monoclinic ordered Ga0.875Al0.125As (space group Cm, monoclinic), neutral As vacancy (site 8 of 8), cell size N_atoms = 48; r2SCAN (remark: doubtful: the moment doesn't fit the electron count, so bands are partly filled on this k-mesh); net spin moment of the cell 0.874 μB; largest spin moment on one atom 0.116 μB
tetragonal CoFeHfSi2 (100) (space group I-4m2, tetragonal), 7.5 Å thick layer; HSE06; density of states within about 0.2 eV of the Fermi level 0.383 states/eV per atom